First-principles data

When a ruthenium dopant on an iron site (site 1 of 4) in CoFe9Pt2 in P4/mmm (sublattice concentration 1/18) is calculated with DFT (r2SCAN) (remark: doubtful: it relaxed to a cell whose proportions differ from the given one's by over 8%), the energy of substitution is 0.75 eV.

We ran BEEF-vdW on HgS3Zn2(010) in Fdd2 (slab thickness = 5.9 Å) and found that its electron affinity (EA) is 4.27 eV.

When AgCs3F4 in Immm is calculated with DFT (r2SCAN), the heat of formation is -2.42 eV atom⁻¹.

We ran hybrid DFT (HSE06) on a neutral silicon-on-nickel antisite defect in CoNi3Si4 in R3 (32-atom supercell, referenced to the pure elements) (remark: doubtful: it includes the strain energy of another functional's geometry) and found that its ΔE_f is 4.57 eV.

We ran PET-MAD-S 1.6 (machine-learned potential) on Ga substituting for Si in V4SiSb2 in C2/c (1 in 4) and found that its energy of substitution is 1.17 eV.

When a carbon dopant on an arsenic site (next to 2 B) in As3BGaIn in Imm2 (sublattice concentration 1/15) is calculated with DFT (r2SCAN), the energy of substitution is 1.98 eV.

When a neutral Se vacancy in Fe2Te3Se in Pm (24-atom cell) is calculated with hybrid DFT (HSE06), the average outward displacement of the defect's nearest neighbors is 0.111 Å and the maximum host-atom displacement Δr_max is 0.228 Å.

When a neutral missing zinc atom in Fr4P2Zn in R-3m (periodic cell with 28 atoms) is calculated with DD-RSH-CAM (remark: doubtful), the theoretical largest energy gap near the Fermi level is 1.366 eV and the theoretical occupied-unoccupied gap is 1.366 eV.